{"compound": "gas-phase dissociation Hf(NMe2)(OMe) → Hf(OMe) + NMe2", "method": "CCSD(T)//ωB97X-D3(BJ)", "remark": "not checked against measurements", "bond dissociation energy at 0 K [eV]": 3.96}
{"compound": "a-In-Ga-O (cation ratio In:Ga = 2:1)", "system": "Ga atom (bonded to 6 O; 3.96 Å from the defect) at interstitial H (charge -1; as H on metal; nearest metals In at 1.8 Å, In at 2.2 Å, Ga at 2.3 Å, In at 2.6 Å and Ga at 3.5 Å)", "method": "DFT-r2SCAN", "remark": "such values missed their lab check; a learned potential made the glass; usually not the lowest form at this charge", "C_Q(⁷¹Ga) [MHz]": -17.0, "ηQ": 0.86}